DFT results

formula, case, method, remark, result
the reaction HCOOH* → HCO* + OH* on Ru(10-15) precovered with 8.9 CO per nm², 1.35 nm² cell, harmonic transition-state theory on RPBE//rev-vdW-DF2, "the barrier may be too high, as the path starts above the reactants' lowest state; the layer rearranges into a higher form than its reference, and a lower one may exist; the search may have missed a lower arrangement of the layer; any barrier to entering the layer is left out", "log₁₀ of the reaction probability per gas-surface collision at 300 °C, without blocking by the layer -21.4"
"(CH3)3CN-elimination step of adsorbed Mo((CH3)3CN)2(N(CH3)2)2 on Mo(110) at an Si areal density of 11.4 nm⁻², yielding Mo((CH3)3CN)(N(CH3)2)2* and (CH3)3CN*", slab cell with a surface area of 1.75 nm², harmonic transition-state theory on RPBE//rev-vdW-DF2, "the surface itself rearranges; may be too fast, as any rise to the separated fragments isn't counted", log10 of the probability of reaction per surface impingement from the gas at 300 °C -29.5
surface reaction NH3_ads → NH2_ads + H_ads on Rh(111) with 3.0 × 10¹⁴ cm⁻² of preadsorbed PF3, slab cell with a surface area of 1.01 nm², harmonic transition-state theory on rev-vdW-DF2, this method missed its lab check on clean surfaces' barriers; any barrier to entering the layer is left out, "log₁₀ of the reaction probability per gas-surface collision at 300 °C, without blocking by the layer -3.9"
SiH(CH3)3* → Si(CH3)3* + H* on Ir(111) precovered with 7.8 Si/nm², slab cell with a surface area of 1.03 nm², harmonic transition-state theory on RPBE//rev-vdW-DF2, "may be too fast, as any rise to the separated fragments isn't counted", log10 of the probability of reaction per surface impingement from the gas at 300 °C -8.6
the reaction Ni(tmeda)Cl2* → Ni(CH3N(CH2)CH2CH2N(CH3)CH3)Cl2* + H* on Ni/Si-terminated NiSi(111) precovered with 7.8 Ni per nm², "1.54 nm² cell, tmeda: tetramethylethylenediamine", harmonic transition-state theory on optB88-vdW//rev-vdW-DF2, "the same calculation in rev-vdW-DF2 missed its lab check on clean surfaces' barriers; may be too fast, as any rise to the separated fragments isn't counted", log10 of the probability of reaction per surface impingement from the gas at 300 °C 0.0